Calculated properties

a-InGaZnO$_4$ at a low density of 5.53 g/cm³, O atom (bonded to 2 In and 2 Zn at 1.99 to 2.16 Å), defect-free, melt-quenched sample 4 | r2SCAN (remark: such values missed their lab check; a learned potential made the glass) | quadrupole coupling C_Q of ¹⁷O -1.84 MHz | field-gradient asymmetry η 0.37
amorphous In-Zn-O with In:Zn = 2:1, O atom (bonded to 3 In at 2.12 to 2.23 Å), defect-free, melt-quenched sample 1 | r2SCAN with semicore states (remark: such values missed their lab check; a learned potential made the glass) | quadrupole coupling C_Q of ¹⁷O 3.92 MHz
amorphous mixed oxide of indium, gallium and zinc in the atomic proportions 4:2:3, O atom (bonded to 2 In and 2 Zn; 3.18 Å from the defect) at interstitial H (charge +1; as a hydroxyl; nearest metals Zn at 2.3 Å, In at 2.6 Å, In at 2.6 Å, Zn at 2.6 Å and In at 3.0 Å) | r2SCAN (remark: such values missed their lab check; a learned potential made the glass; the structure isn't a minimum in HSE06; includes a lasting rearrangement of the glass) | quadrupole coupling C_Q of ¹⁷O -2.70 MHz | field-gradient asymmetry η 0.81
amorphous mixed oxide of indium, gallium and zinc in the atomic proportions 3:1:2, O atom (bonded to 1 Ga and 3 Zn; 3.36 Å from the defect) at an O vacancy holding one H (charge +1; as H on metal; the missing O was bonded to 3 In; nearest metals In at 2.1 Å, In at 2.2 Å, In at 2.6 Å, Zn at 3.3 Å and Zn at 3.5 Å) | HSE06 on r2SCAN geometries (remark: such values missed their lab check; a learned potential made the glass) | quadrupole coupling C_Q of ¹⁷O -3.46 MHz
amorphous mixed oxide of indium, gallium and zinc in the atomic proportions 5:1:3, O atom (of a hydroxyl; neighbours In at 2.21 Å (which has 6 O), In at 2.33 Å (6 O), In at 2.44 Å (5 O); H at 1.005 Å; 1.01 Å from the defect) at interstitial H (charge +1; as a hydroxyl; nearest metals In at 2.5 Å, In at 2.6 Å, In at 2.7 Å, In at 2.7 Å and In at 3.0 Å) | r2SCAN (remark: such values missed their lab check; a learned potential made the glass) | quadrupole coupling C_Q of ¹⁷O -3.75 MHz | field-gradient asymmetry η 0.47
amorphous mixed oxide of indium, gallium and zinc in the atomic proportions 1:1:2, O atom (bonded to 2 In and 2 Zn; 3.63 Å from the defect) at interstitial H (charge -1; as a hydroxyl; nearest metals Ga at 2.5 Å, Zn at 2.8 Å, In at 2.9 Å, Ga at 3.0 Å and Zn at 3.3 Å) | HSE06 on r2SCAN geometries (remark: such values missed their lab check; a learned potential made the glass; metals trap two of the electrons, and in HSE06 such forms are almost never as stable as charge +1; includes a lasting rearrangement of the glass) | quadrupole coupling C_Q of ¹⁷O 3.33 MHz
amorphous In-Ga-O with In:Ga = 2:1, O atom (bonded to 1 In and 2 Ga; 3.33 Å from the defect) at interstitial H (charge -1; as a hydroxyl; nearest metals In at 2.4 Å, In at 2.6 Å, In at 2.7 Å, In at 2.8 Å and Ga at 3.1 Å) | LAK on r2SCAN geometries (remark: such values missed their lab check; a learned potential made the glass; metals trap two of the electrons, and in HSE06 such forms are almost never as stable as charge +1) | quadrupole coupling C_Q of ¹⁷O 4.68 MHz
amorphous mixed oxide of indium, gallium and zinc in the atomic proportions 1:2:1, O atom (bonded to 2 Ga and 1 Zn; 2.56 Å from the defect) at interstitial H (charge -1; as H on metal; nearest metals In at 1.8 Å, Ga at 2.2 Å, Ga at 2.7 Å, Zn at 3.1 Å and In at 3.1 Å) | LAK on r2SCAN geometries (remark: such values missed their lab check; a learned potential made the glass; usually not the lowest form at this charge) | quadrupole coupling C_Q of ¹⁷O 4.23 MHz